formula; space group; case; method; signed HSE06+SOC energy gap of the underlying bands (negative = overlap) [eV]
In4Sb2S9; P-3c1; temperature: 300, bands: hse06, doping: 19; r²SCAN's bands fitted to HSE06's (with spin-orbit coupling); 1.42
ordered Sr0.5Ca0.5O2; No. 123; temperature: 600, bands: hse06, doping: 19; r²SCAN's bands fitted to HSE06's (with spin-orbit coupling); 4.76
GeTe; Pnma; temperature: 900, bands: hse06, doping: 20; r²SCAN's bands fitted to HSE06's (with spin-orbit coupling); 0.57
Al2Te2Se; No. 9; temperature: 600, bands: hse06, doping: 19; r²SCAN's bands fitted to HSE06's (with spin-orbit coupling); 2.69
AlCdSbSe; No. 160; temperature: 600, bands: hse06, doping: 19; r²SCAN's bands fitted to HSE06's (with spin-orbit coupling); 1.06
CdPb3Se4; No. 166; temperature: 600, bands: hse06, doping: 19; r²SCAN's bands fitted to HSE06's (with spin-orbit coupling); 0.43
rock-salt CdS; Fm-3m; -; r²SCAN's bands fitted to HSE06's (with spin-orbit coupling); 1.23